DFT results

## SiMe3(OMe) adsorbed on α-cristobalite SiO2(101) with 4.9 single silanols per nm², coverage 0.61 per nm², intact
r2SCAN+rVV10 results
shortest hydrogen bond (O-H···O, from the surface's H to the acceptor): 1.61 Å
largest change in Si-O bond length on adsorption: 0.027 Å
largest change in C-O bond length on adsorption: 0.018 Å
largest change in Si-C bond length on adsorption: -0.011 Å